Simulation summary

Q: What does transition-state theory on r2SCAN+rVV10 give for the etch step *MoOF2 + *F → MoOF3(g) (the Mo is an adatom, and takes F from the terrace) on Mo(110) with 3.6 F per nm² on its terrace (1.12 nm² cell) (remark: not checked against measurements; the products lie above the transition state)?
A: The log10 of the rate coefficient for barrier crossing in s⁻¹ at 25 °C is 4.5, the log10 of the rate coefficient for barrier crossing in s⁻¹ at 250 °C is 7.9 and the log10 of the rate coefficient for barrier crossing in s⁻¹ at 600 °C is 9.7.

Task: estimate the r2SCAN+rVV10 with PBEsol's Born charges and ε∞ result for anatase TiO2 ((001) film clamped to the lattice of SrRuO3, space group P41212, the ideal anatase cell's axes a ≤ b, single domain at 0 K and fixed strain) (remark: this method missed its lab check).
Answer: mean static dielectric constant ε_0 61.9, static out-of-plane permittivity 51.9, static k-value in the a direction 66.8, static relative permittivity along the b axis 66.8 and ε_c(0) 51.9

Q: What does DFT-r2SCAN give for a Si dangling bond (backed by three O) with added O near the interface of SiO2 on Si(001) (3.1 Å into the amorphous SiO2 from interface 1) (remark: one site in one model; the site was built around H, so may be tight; a lower structure may be missing; the defect moves or rebonds away from this site; not checked against measurements)?
A: The energy required to remove the O atom to a free neutral atom at fixed defect charge -1 is 7.76 eV, the binding energy relative to an isolated O atom with the Fermi level at the Si valence band maximum (positive = bound) is 6.46 eV, the E_bind (isolated O atom reference, E_F = E_V + E_g/2 of Si, > 0 if bound) is 6.84 eV and the binding energy relative to an isolated O atom with the Fermi level at the Si conduction band minimum (positive = bound) is 7.22 eV.

Q: What does DFT-r2SCAN give for an O atom (bonded to 2 In, 1 Ga and 1 Zn; 3.95 Å from the defect) at an O vacancy holding one H (charge -1; as H on metal; the missing O was bonded to 1 In, 1 Ga and 2 Zn; nearest metals In at 1.8 Å, Zn at 2.0 Å, Zn at 2.3 Å, Ga at 2.7 Å and Ga at 3.5 Å) in amorphous oxide with a metal composition of In:Ga:Zn = 2:1:1 (remark: not checked against measurements; a learned potential made the glass; it may ionize in a larger cell; metals trap two of the electrons, and in HSE06 such forms are almost never as stable as charge +1; without the cell's charged background, about 0.2 eV higher per unit of positive charge; with the core hole its sign may differ)?
A: The initial-state contribution to the O 1s binding energy shift from the average over O atoms in the defect-free film is 0.12 eV and the initial-state contribution to the O 1s binding energy shift, referenced to the same atom with no defect present is -0.01 eV.